First-principles data

* cubic HoS [Fm-3m]: r²SCAN interband ε2 (3 eV) 1.2, interband ε2 (5 eV) 2.7
* cubic MgIrPdAl [F-43m]: r²SCAN permittivity at 633 nm (ε1) -8.9, permittivity at 633 nm (ε2) 13
* tetragonal La2MnAuC [P4/mmm]: r²SCAN width of hyperbolic range 0.00 eV, mean interband ε2 from 800 to 2500 nm 28
* orthorhombic Mg5Ti [Pmma]: r²SCAN (remark: metallic, and in good metals electrons carry most of the heat) bulk over shear modulus 1.76, longitudinal sound speed 6.09 km/s, transverse sound speed 3.46 km/s, mean sound speed 3.85 km/s, Debye temperature 414 K, minimum lattice thermal conductivity 0.94 W/(m K)